First-principles data

Q: What does r²SCAN with semicore states give for an O atom (bonded to 2 In and 3 Zn at 1.99 to 2.29 Å) in a-InZnO (In:Zn = 1:2) (no defects, quench #4) (remark: such values missed their lab check; a learned potential made the glass)?
A: The electric quadrupole coupling constant C_Q of the O-17 nucleus is -2.51 MHz.

Q: What does r2SCAN give for an extra Au atom in amorphous W39Si23N38 (relaxed from the largest voids, mean over sites) (remark: not checked against measurements; a learned potential made the glass; the glass settled further at some sites)?
A: The E<sub>sol</sub> (ref. bulk Au) is 0.74 eV.

Task: estimate the HSE06-D3(BJ)//r²SCAN+rVV10 result for the etch step *GeCl + HCl(g) → *GeCl-Cl + H (on 1 O) (HCl splitting its H-Cl bond; once the site has reacted with 1 HCl) on pristine (110) facet of rutile-phase GeO<sub>2</sub> (A<sub>cell</sub> = 1.07 nm²) (remark: not checked against measurements; other bonds change too; sensitive to the slab's thickness).
Answer: product energy relative to the separated reactants -1.48 eV

Q: What does r²SCAN+rVV10 give for the reaction Al* + 3 F* + 2 Hacnac(g) → Al vacancy + AlF(acnac)2(g) + 2 HF(g) (acnac = 4-iminopent-2-en-2-olate) at a top Al atom (originally bonded to 6 F) on six-coordinate site of α-AlF<sub>3</sub>(01-12) (1.92 nm² slab cell) (remark: this method missed its lab check on which materials etch)?
A: The overall reaction energy, normalised to the number of atoms removed is 4.86 eV.

Task: estimate the HISS result for Au on C's site in C (Fd-3m) (net spin 1 μB at charge +2 and 2 μB at charge +1) (remark: the spin is unsure; such values missed their lab check).
Answer: Franck–Condon relaxation energy in charge state +2 after a vertical transition from charge state +1 0.23 eV, Huang–Rhys factor for lattice relaxation after the charge-state change +1 → +2, evaluated in charge state +2 7.9, accepting-mode phonon energy ħΩ for charge state +2, along the +2/+1 configuration coordinate 30 meV, Franck–Condon relaxation energy in charge state +1 after a vertical transition from charge state +2 0.21 eV, Huang–Rhys factor for lattice relaxation after the charge-state change +2 → +1, evaluated in charge state +1 7.3 and accepting-mode phonon energy ħΩ for charge state +1, along the +2/+1 configuration coordinate 29 meV

Q: What does r2SCAN give for an O atom (bonded to 1 In and 2 Ga; 2.89 Å from the defect) at an O vacancy (charge 0; the missing O was bonded to 3 Ga; nearest metals Ga at 1.4 Å, Ga at 1.6 Å, Ga at 2.8 Å, Ga at 3.2 Å and Ga at 3.4 Å) in a-InGaO (In:Ga = 1:5) (remark: such values missed their lab check; a learned potential made the glass; the sign means little, as η is near 1)?
A: The electric quadrupole coupling constant C_Q of the O-17 nucleus is 4.68 MHz and the η<sub>Q</sub> is 0.91.

Task: estimate the transition-state theory on HSE06-D3(BJ)//r²SCAN+rVV10 result for the etch step (*O)Si(OH)3 + H2O(g) + H2O(g) → *OH + H2O(g) + Si(OH)4(g) (H2O breaking the last Si-O back bond, with a second H2O as the proton's relay; once the site has reacted with 1 H2O) on α-quartz SiO<sub>2</sub>(0001) surface with 9.7 geminal OH groups per nm² (A<sub>cell</sub> = 1.44 nm²) (remark: r2SCAN+rVV10 missed its lab check on barriers; a higher saddle may lie on the way; the products lie above the transition state).
Answer: log10 of the rate constant in s⁻¹ for reaction from the adsorbed state at 25 °C -28.8, log10 of the rate constant in s⁻¹ for reaction from the adsorbed state at 250 °C -11.7 and log10 of the rate constant in s⁻¹ for reaction from the adsorbed state at 600 °C -2.7

Task: estimate the r2SCAN result for an ordered alloy formed by replacing 1 out of every 16 Si atoms with Zn in Si (Fd-3m) (Si<sub>15</sub>Zn (F-43m), uncharged cell) (remark: good to about 1 Å³).
Answer: volume change per Zn atom relative to the pure host 1.4 Å3

Task: estimate the HSE06 result for a Si vacancy near the interface of SiO2 on 4H-SiC(11-20) (5.3 Å into the 4H-SiC from interface 1, at a site bonded to 4 C) (remark: one site in one model).
Answer: total spin magnetisation in charge state -4 0.00 Bohr magnetons and minimum C–C distance across the vacancy (q = -4) 3.36 Å

Task: estimate the ωB97M-V//ωB97X-D3(BJ) result for the gas-phase dissociation AsH(OiPr)2⁻ → As(OiPr)2⁻ + H (remark: not checked against measurements).
Answer: dissociation energy at 0 K 1.93 eV

Q: What does r2SCAN give for an interstitial Br atom in cubic BAs (at the lowest point of the migration energy curve) (remark: not checked against measurements)?
A: The defect relaxation volume in charge state +1 at E<sub>F</sub> = E<sub>VBM</sub> is 29.9 Å3 and the relaxation volume for q = +1, E<sub>F</sub> at the CBM is 28.8 Å3.

Task: estimate the RPBE//rev-vdW-DF2 result for N<sub>2</sub>H<sub>4</sub> on Ru(0001) with 5.9 preadsorbed Cl atoms per nm² (slab cell with a surface area of 1.02 nm²) (remark: the same calculation in rev-vdW-DF2 missed its lab check on clean surfaces).
Answer: E<sub>ads</sub> (negative if bound) -0.89 eV and adsorption energy difference from the bare surface (positive if weaker) -0.10 eV